DFT results

r²SCAN run on Zr impurity at the Σ7 (21-30)[0001] symmetric tilt grain boundary in hexagonal close-packed Ru, most stable solute configuration, Γ = 1/0.61 atoms/nm² finished: shortest Zr-Ru distance from the solute = 2.73 Å, q_Bader of the Zr solute = 1.68 e, magnetic moment of the Zr solute (Hirshfeld) = 0.00 μB, Voronoi cell volume of the Zr solute = 17.7 Å3